Calculated properties

rev-vdW-DF2 gives Si-terminated IrSi(011) (axes b < a < c) with 15.3 Si per nm² preadsorbed plus adsorbed atomic F (simulation cell of 1.57 nm² in the surface plane) (remark: the surface itself rearranges; the layer is metastable) a shortest bond from adsorbate F to surface Si of 1.62 Å.